Computed values

Q: What does mTASK give for TaNa$_{3}$Se$_{2}$Po$_{2}$ (Fmm2)?
A: The harmonic mean of the directional hole effective masses is 0.453 m_0.

Task: estimate the TASK result for Cu2InAlTe4 (I-42m).
Answer: CBM effective mass 0.23 m_0

Q: What does RS-DDH give for SnSi$_{5}$C$_{6}$ (P3m1)?
A: The computed minimum vertical band gap is 3.371 eV.

Q: What does r2SCAN give for In$_{2}$Ru (P4/mmm)?
A: The in-plane ρ$_{0}$ × λ (⊥ c) is 10.97 10⁻¹⁶ Ω m² and the ρλ figure of merit for c-axis transport is 14.79 10⁻¹⁶ Ω m².

Q: What does HSE06 give for Zn$_{3}$AuCu$_{2}$ (P4/mmm) (on the lattice of Pt2AuZn3)?
A: The electronic DOS in a window of about ±0.2 eV centered on the Fermi energy is 0.230 states/eV per atom.

Task: estimate the r2SCAN result for GaAl2PSb2 (P3m1) (+1.2% biaxial strain in the (0001) plane).
Answer: out-of-plane strain ε$_{⊥}$ for the (0001) orientation -0.573 %

Task: estimate the r2SCAN result for ZrTaSi (P4/nmm).
Answer: E$_{f}$ -0.76 eV/atom

Q: What does SOGGA give for CuPt$_{2}$Nb (P4/mmm)?
A: The E$_{f}$ is -0.30 eV/atom.

Q: What does HSE06 give for VMgO$_{2}$ (C2/m) (+1% uniaxial strain along [100])?
A: The longest Mg–neighbour distance in the first coordination sphere is 2.104 Å and the average transverse strain is -0.209 %.

Task: estimate the PET-OMat-S (machine-learned potential) result for In$_{2}$FeMn (Fm$\bar{3}$m).
Answer: mean atomic volume 16.9 Å^3/atom

Q: What does MACE-MPA-0 (machine-learned potential) give for TaNbMo3 (R3m)?
A: The C$_{44}$ is 133.0 GPa, the ν$_{H}$ is 0.345, the speed of sound (longitudinal, polycrystalline) is 6.071 km s⁻¹, the v$_{t}$ (polycrystal) is 2.950 km s⁻¹ and the θ$_{D}$ from the mean sound velocity is 387.0 K.

Task: estimate the r2SCAN result for Ir$_{2}$VTaO$_{8}$ (Immm) (+1% biaxial strain in the (001) plane).
Answer: electronic DOS in a window of about ±0.4 eV centered on the Fermi energy 0.313 states/eV per atom, near-E$_{F}$ spin polarization 28.99 %, maximum spin magnetic moment on a single atom 1.126 μ_B, energy relative to the unstrained structure 4.510 meV per atom and mean in-plane normal stress in the tension-positive convention 6.550 GPa

Task: estimate the r2SCAN result for TiTaC$_{2}$ (Pmmn).
Answer: electronic DOS in a window of about ±0.2 eV centered on the Fermi energy 0.274 states/eV per atom

Q: What does PBEsol give for ordered In$_{0.5}$Ga$_{0.25}$Al$_{0.25}$P (Cm) (-3.6% biaxial strain in the (100) plane, other dimensions held) (remark: doubtful)?
A: The average ε$_{∞}$ is 9.906 and the polarization-averaged long-wavelength refractive index is 3.147.

Q: What does PBEsol give for AuKH$_{2}$ (Immm) (remark: without LO-TO splitting)?
A: The maximum zone-center phonon frequency (no LO-TO splitting) is 1283 cm⁻¹.

Q: What does PBEsol give for In$_{3}$AuAs$_{2}$Te$_{2}$ (P$\bar{4}$m2) (+6.75% shear strain between [110] and [001])?
A: The energy relative to the unstrained structure is 11.28 meV per atom and the tangential stress is 1.732 GPa.

Task: estimate the PBEsol result for Bi$_{2}$O$_{2}$S (Pnnm) (-0.5% uniaxial strain along [001]).
Answer: mean atomic volume 17.3 Å^3/atom

Q: What does HISS+SOC give for TiCu$_{2}$S$_{3}$ (C2/m)?
A: The computed energy gap is 1.46 eV.

Q: What does RPA@r2SCAN give for NbTi (Fd$\bar{3}$m) (remark: doubtful: it includes the strain energy of another functional's geometry)?
A: The E$_{f}$ is 0.07 eV/atom.

Q: What does PBEsol give for ordered Ga$_{0.75}$Al$_{0.25}$As (P$\bar{4}$m2)?
A: The computed minimum vertical band gap is 0.736 eV.
As measured, Ga0.75Al0.25As (alloy, F-43m) has a band gap of 1.81 eV (film, 300 K, direct, reflectivity).

Task: estimate the SevenNet-0 (machine-learned potential) result for Cd$_{5}$Mg$_{2}$Se$_{2}$Te$_{5}$ (R3m).
Answer: E$_{f}$ -0.66 eV/atom

Task: estimate the r2SCAN+rVV10 result for ordered Hf$_{0.5}$Ti$_{0.5}$Te$_{2}$ (P2/m) (at 1.5 GPa).
Answer: electronic DOS in a window of about ±0.2 eV centered on the Fermi energy 0.327 states/eV per atom

Q: What does HSE06 give for Sc6N3SO2 (C2/m)?
A: The mean atomic volume is 12.2 Å^3/atom.

Task: estimate the GFN1-xTB (tight binding) result for Ti$_{3}$VC$_{2}$N$_{2}$ (P4/mmm).
Answer: G$_{Hill}$ 123.1 GPa, E$_{VRH}$ 317.6 GPa, C$_{11}$ 414.3 GPa, C$_{12}$ 170.9 GPa, C$_{13}$ 166.2 GPa and C$_{33}$ 436.6 GPa